Q: What does DD-PBE0 on HSE06 geometries give for a B interstitial defect (B_i) in Si (elemental silicon) (charge 0, spin 1/2, about Cs symmetry, nucleus: Si with 4 Si at 2.33 to 2.36 Å, 3.26 Å from the atom with the most spin) (remark: this charge is never the stable one; the isotropic part lacks core polarization)?
A: The isotropic HFCC of ²⁹Si is -68.0 MHz and the ²⁹Si dipolar hyperfine coupling T (A∥ = a_iso + 2T) is -16.6 MHz.